DFT results

Crystal & Symmetry & System & Theory & Remark & Result \\
\hline
beta-gallium oxide & No. 12 & Fe$_{\mathrm{Ga}}$, lowest-energy configuration for each charge state & hybrid DFT (HSE06) & the spin is unsure; the supercell may bias an open shell's anisotropy; not checked against measurements & gradient of formation energy against tensile biaxial strain, (001) plane, charge +1, p-type limit (E$_F$ at VBM) 27 meV/%; dE_f/dε (uniaxial stress ∥ [100], tensile ε > 0, q = +1, E$_F$ = E$_{VBM}$) 31 meV/% \\
corundum (alumina) & - & N$_{\mathrm{O}}$-F$_{\mathrm{O}}$ complex, lowest-energy configuration for each charge state & hybrid DFT (HSE06) & the supercell may bias an open shell's anisotropy; not checked against measurements & gradient of formation energy against tensile biaxial strain, (001) plane, charge +1, p-type limit (E$_F$ at VBM) -20 meV/%; lowest slope of formation energy vs. tensile strain among defect orientations, uniaxial stress along [100], charge +1, Fermi level at the valence band maximum -54 meV/%; upper limit over orientations of the formation energy vs. tensile strain slope, uniaxial stress along [100], charge +1, Fermi energy at the valence band edge 20 meV/% \\
monoclinic HfO2 & P21/c & F on O's site next to F on O's site, in its lowest form at each charge & DFT (r2SCAN) & the supercell may bias an open shell's anisotropy; not checked against measurements & gradient of formation energy against tensile biaxial strain, (001) plane, charge -1, p-type limit (E$_F$ at VBM) 20 meV/%; dE_f/dε (uniaxial stress ∥ [100], tensile ε > 0, q = -1, E$_F$ = E$_{VBM}$) 26 meV/% \\
rutile tin dioxide & - & V$_{\mathrm{O}}$-Ga$_{\mathrm{Sn}}$ complex, lowest-energy configuration for each charge state & hybrid DFT (HSE06) & the supercell may bias an open shell's anisotropy; not checked against measurements & gradient of formation energy against tensile biaxial strain, (001) plane, charge +2, p-type limit (E$_F$ at VBM) 47 meV/%; lowest slope of formation energy vs. tensile strain among defect orientations, uniaxial stress along [100], charge +2, Fermi level at the valence band maximum 7 meV/%; upper limit over orientations of the formation energy vs. tensile strain slope, uniaxial stress along [100], charge +2, Fermi energy at the valence band edge 12 meV/% \\
α-quartz silica & No. 154 & F$_{\mathrm{i}}$-C$_{\mathrm{O}}$ complex, lowest-energy configuration for each charge state & hybrid DFT (HSE06) & the supercell may bias an open shell's anisotropy; not checked against measurements & formation energy sensitivity to equibiaxial tensile strain in the (001) plane for the defect with charge 0, ∂E$_{form}$/∂ε -75 meV/%; rate of change of the formation energy with uniaxial-stress tensile strain along [100], q = 0, lowest value over orientations -59 meV/%; strain derivative of the defect formation energy for uniaxial stress along [100] (tensile strain positive), charge state 0, maximum over defect orientations -16 meV/% \\
beta-silicon nitride & - & O$_{\mathrm{i}}$-C$_{\mathrm{N}}$ complex, lowest-energy configuration for each charge state & DD-r²SCAN & the supercell may bias an open shell's anisotropy; not checked against measurements & formation energy sensitivity to equibiaxial tensile strain in the (001) plane for the defect with charge 0, ∂E$_{form}$/∂ε -140 meV/%; rate of change of the formation energy with uniaxial-stress tensile strain along [100], q = 0, lowest value over orientations -85 meV/%; strain derivative of the defect formation energy for uniaxial stress along [100] (tensile strain positive), charge state 0, maximum over defect orientations 6 meV/% \\
rutile germanium dioxide & - & Zn$_{\mathrm{Ge}}$, lowest-energy configuration for each charge state & DD-r²SCAN & the supercell may bias an open shell's anisotropy; not checked against measurements & formation energy sensitivity to equibiaxial tensile strain in the (001) plane for the defect with charge 0, ∂E$_{form}$/∂ε -184 meV/%; ∂E$_{form}$/∂ε for [100] uniaxial loading with free lateral relaxation, tensile strain positive, charge 0 -48 meV/% \\
C-type yttrium oxide & - & O$_{\mathrm{i}}$-O$_{\mathrm{i}}$ complex, lowest-energy configuration for each charge state & DFT (r2SCAN) & the pair may not be bound; the supercell may bias an open shell's anisotropy; not checked against measurements & min. slope of formation energy vs. (001) biaxial tensile strain across orientational variants of the defect, q = +2, E$_F$ = VBM -209 meV/%; maximum dE_f/dε over defect orientations for biaxial tensile strain in the (001) plane, q = +2, E$_F$ at the VBM -133 meV/%; lowest slope of formation energy vs. tensile strain among defect orientations, uniaxial stress along [110], charge +2, Fermi level at the valence band maximum -147 meV/%; upper limit over orientations of the formation energy vs. tensile strain slope, uniaxial stress along [110], charge +2, Fermi energy at the valence band edge -11 meV/% \\
m-zirconia & - & V$_{\mathrm{O}}$-N$_{\mathrm{O}}$ complex, lowest-energy configuration for each charge state & DD-r²SCAN & the supercell may bias an open shell's anisotropy; not checked against measurements & formation energy sensitivity to equibiaxial tensile strain in the (001) plane for the defect with charge 0, ∂E$_{form}$/∂ε 5 meV/%; ∂E$_{form}$/∂ε for [100] uniaxial loading with free lateral relaxation, tensile strain positive, charge 0 -16 meV/% \\
cubic indium oxide & - & Ru$_{\mathrm{In}}$, lowest-energy configuration for each charge state & DD-r²SCAN & the supercell may bias an open shell's anisotropy; a doubtful electronic state; not checked against measurements & formation energy sensitivity to equibiaxial tensile strain in the (001) plane for the defect with charge 0, ∂E$_{form}$/∂ε 58 meV/%; rate of change of the formation energy with uniaxial-stress tensile strain along [110], q = 0, lowest value over orientations 15 meV/%; strain derivative of the defect formation energy for uniaxial stress along [110] (tensile strain positive), charge state 0, maximum over defect orientations 25 meV/% \\
HfZrO4 & Pc & Al on Hf's site next to F on O's site, an ordered alloy, in its lowest form at each charge & hybrid DFT (HSE06) & the supercell may bias an open shell's anisotropy; not checked against measurements & gradient of formation energy against tensile biaxial strain, (001) plane, charge -1, p-type limit (E$_F$ at VBM) -11 meV/%; dE_f/dε (uniaxial stress ∥ [100], tensile ε > 0, q = -1, E$_F$ = E$_{VBM}$) -5 meV/% \\
cubic scandium oxide & No. 206 & N$_{\mathrm{O}}$, lowest-energy configuration for each charge state & hybrid DFT (HSE06) & the supercell may bias an open shell's anisotropy; not checked against measurements & lowest (most negative or least positive) strain derivative of the formation energy among defect orientations, (001) biaxial tension, q = 0 -45 meV/%; (dE_f/dε_∥)_max over orientations, (001) biaxial strain, tension positive, q = 0 -6 meV/%; rate of change of the formation energy with uniaxial-stress tensile strain along [110], q = 0, lowest value over orientations -27 meV/%; strain derivative of the defect formation energy for uniaxial stress along [110] (tensile strain positive), charge state 0, maximum over defect orientations 0 meV/% \\
InGaZnO$_4$ (IGZO) & No. 10 & V$_{\mathrm{O}}$-N$_{\mathrm{O}}$ complex, chemically ordered cations, lowest-energy relaxed structure in each charge state & hybrid DFT (HSE06) & the pair may not be bound; the supercell may bias an open shell's anisotropy; not checked against measurements & gradient of formation energy against tensile biaxial strain, (001) plane, charge +2, p-type limit (E$_F$ at VBM) 80 meV/%; dE_f/dε (uniaxial stress ∥ [100], tensile ε > 0, q = +2, E$_F$ = E$_{VBM}$) 10 meV/% \\
HfSiO$_4$ (hafnium silicate) & No. 141 & Ge$_{\mathrm{Hf}}$, lowest-energy configuration for each charge state & DD-r²SCAN & the supercell may bias an open shell's anisotropy; not checked against measurements & gradient of formation energy against tensile biaxial strain, (001) plane, charge +1, p-type limit (E$_F$ at VBM) 325 meV/%; lowest slope of formation energy vs. tensile strain among defect orientations, uniaxial stress along [100], charge +1, Fermi level at the valence band maximum 120 meV/%; upper limit over orientations of the formation energy vs. tensile strain slope, uniaxial stress along [100], charge +1, Fermi energy at the valence band edge 188 meV/% \\
MgO (magnesium oxide) & No. 225 & H$_{\mathrm{i}}$-V$_{\mathrm{Mg}}$ complex, lowest-energy configuration for each charge state & HSEsol & the supercell may bias an open shell's anisotropy; not checked against measurements & lowest (most negative or least positive) strain derivative of the formation energy among defect orientations, (001) biaxial tension, q = 0 -79 meV/%; (dE_f/dε_∥)_max over orientations, (001) biaxial strain, tension positive, q = 0 3 meV/%; rate of change of the formation energy with uniaxial-stress tensile strain along [110], q = 0, lowest value over orientations -37 meV/%; strain derivative of the defect formation energy for uniaxial stress along [110] (tensile strain positive), charge state 0, maximum over defect orientations 1 meV/% \\
sinoite (disilicon dinitride oxide) & - & B$_{\mathrm{Si}}$, lowest-energy configuration for each charge state & DFT (r2SCAN) & the supercell may bias an open shell's anisotropy; not checked against measurements & formation energy sensitivity to equibiaxial tensile strain in the (001) plane for the defect with charge 0, ∂E$_{form}$/∂ε 146 meV/%; ∂E$_{form}$/∂ε for [100] uniaxial loading with free lateral relaxation, tensile strain positive, charge 0 51 meV/% \\
hexagonal lanthanum oxide & - & Al$_{\mathrm{La}}$, lowest-energy configuration for each charge state & DD-r²SCAN & the supercell may bias an open shell's anisotropy; unreliable, as a carrier is only weakly bound; not checked against measurements & gradient of formation energy against tensile biaxial strain, (001) plane, charge -1, p-type limit (E$_F$ at VBM) 167 meV/%; lowest slope of formation energy vs. tensile strain among defect orientations, uniaxial stress along [100], charge -1, Fermi level at the valence band maximum 20 meV/%; upper limit over orientations of the formation energy vs. tensile strain slope, uniaxial stress along [100], charge -1, Fermi energy at the valence band edge 38 meV/% \\